InSb2Se (space group P4/mmm, no. 123) by r2SCAN+rVV10 -> formation energy from the elements -0.2 eV per atom
LiAg7Ta4Nb4O24 (space group I4mm, no. 107) by hybrid DFT (HSE06) -> formation energy from the elements -2.1 eV per atom